A substitutional Ca impurity at the Cd site in chalcopyrite cadmium tin phosphide (1-in-8 replacement) was studied in PBEsol, where its substitution energy equals -1.06 eV.
In2ZrCl6 (space group C2/m) was studied in PBEsol, where its atomic volume equals 27.5 A^3/atom.
Within AM05, a neutral B interstitial in cubic LaYAl2 (space group No. 225) (32-atom simulation cell, with respect to the elemental phases) (remark: doubtful: it includes the strain energy of another functional's geometry) is found to have a formation energy of 0.84 eV.
monoclinic ordered GaSb0.25As0.75 (space group No. 8) was studied in PBEsol, where its energy relative to the composition-weighted average of GaAs and GaSb in their P63mc forms equals 25.61 meV/atom.
Within PBEsol, monoclinic zirconium tetrafluoride (space group No. 14) is found to have a theoretical bandgap energy of 5.62 eV.
Within PBEsol+DMFT, the (10-10) surface of hexagonal Sc6RuGa2 (space group No. 189) (6.6 Å thin film) is found to have a largest local d moment surviving at long times in the paramagnet of 0.038 μB, a largest instantaneous d-electron local moment of 1.460 μB and a ratio of the quasiparticle effective mass to the band mass of 1.005.
NaLi3Ca4Tl4Sn4 (space group P-43m) was studied in PBEsol, where its maximum phonon frequency at Γ (simulation cell) equals 237.2 cm⁻¹ and its energy relative to the composition-weighted average of NaCaTlSn and LiCaTlSn in their F-43m forms equals 1.704 meV/atom.
rhombohedral Al4Zr2C5 (space group No. 166) was studied in MS1, where its density of states N(E) averaged over approximately E_F ± 0.4 eV equals 0.138 states/eV per atom.
Within vdW-DF2, a neutral H interstitial in orthorhombic Cs2TiP2 (space group No. 72) (30-atom simulation cell, with respect to the elemental phases) (remark: doubtful: it includes the strain energy of another functional's geometry) is found to have a formation energy of 0.68 eV.
Within MACE-MPA-0 (machine-learned potential), tetragonal TiMoCu (space group No. 129) is found to have a ΔE_f of -0.16 eV atom⁻¹.
A neutral B interstitial in hexagonal Mg14NiSn (space group No. 187) (32-atom simulation cell, with respect to the elemental phases) was studied in r2SCAN (remark: doubtful: it includes the strain energy of another functional's geometry), where its formation energy equals 0.89 eV.
A two-dimensional crystal of monoclinic AgNCO (space group No. 11) (1L nanosheet) was studied in r2SCAN+D3(BJ), where its hole effective mass (harmonic mean over directions) equals 1.052 m_0.
orthorhombic Nb3WMo8 (space group No. 71) was studied in PBEsol (remark: without LO-TO splitting), where its highest-frequency Γ mode without LO–TO splitting equals 267 cm⁻¹.
Within PBEsol, the (001) surface of tetragonal IrPt (space group No. 141) (15.5 Å thin film) is found to have a γ_surf of 2.77 J/m².
The (100) surface of tetragonal Hf2In4Ga (space group No. 127) (10.0 Å thin film) was studied in PET-OMAD-S (machine-learned potential), where its γ_surf equals 1.33 J/m².
The (110) surface of monoclinic Co7Ge3 (space group No. 12) (14.3 Å thin film) was studied in HSE06, where its density of states N(E) averaged over approximately E_F ± 0.2 eV equals 0.168 states/eV per atom, its spin polarization ratio near the Fermi energy equals 32.54 % and its maximum site-projected spin moment equals 1.984 μB.